Computed values

Task: estimate the rev-vdW-DF2 result for ligand dissociation MoO(acac)* → acac* + MoO* on the (321) facet of Mo (acac: acetylacetonate).
Answer: d(Mo–C) at the transition state for the bond being cleaved 3.02 angstrom, abs(ν_imag) at the TS, rigid slab 74 1/cm, Q_ads^TS (Bader, net) -1.77 e and ZPE(TS) − ZPE(reactant state) 0.02 eV